Simulation summary

* In3Ag5 (Amm2, orthorhombic): vdW-DF-cx (remark: doubtful: it includes the strain energy of another functional's geometry) alloy formation energy referenced to the P63/mmc phases of silver and indium -34.94 meV/atom